Computed values

Q: What does vdW-DF give for Mg8Si3Ge (Pm-3m, #221)?
A: The energy of mixing ΔE_mix (reference states: Mg2Ge and Mg2Si, both in space group Fm-3m) is 0.211 meV atom⁻¹.